Computed values

tetragonal Ta in P4<sub>2</sub>/mnm, C trapped at a vacancy, the lowest of the inequivalent Ta sites, vacancies in equilibrium, under 1 bar each of CH4 and H2, if no compound forms by PBEsol on rescaled r2SCAN geometries (remark: not checked against measurements) -> base-10 logarithm of the solid solubility of carbon at 100 °C in atoms per matrix atom -33.6, base-10 logarithm of the solid solubility of carbon at 400 °C in atoms per matrix atom -16.5, base-10 logarithm of the solid solubility of carbon at 800 °C in atoms per matrix atom -8.3
MoN in Pnma, interstitial C, C takes a site of N and pushes that atom out, under 1 bar each of CH4 and H2, if no compound forms by RPBE on rescaled r2SCAN geometries (remark: not checked against measurements; the defect's cell may have distorted, which slightly raises its energy) -> base-10 logarithm of the solid solubility of carbon at 100 °C in atoms per matrix atom -50.5, base-10 logarithm of the solid solubility of carbon at 400 °C in atoms per matrix atom -25.6, base-10 logarithm of the solid solubility of carbon at 800 °C in atoms per matrix atom -13.8
Hf in P63/mmc, C trapped at a vacancy, vacancies in equilibrium, under 1 bar each of CH4 and H2, if no compound forms by RPBE on rescaled r2SCAN geometries (remark: not checked against measurements; a site further from the vacancy may bind it more) -> base-10 logarithm of the solid solubility of carbon at 100 °C in atoms per matrix atom -14.2, base-10 logarithm of the solid solubility of carbon at 400 °C in atoms per matrix atom -5.2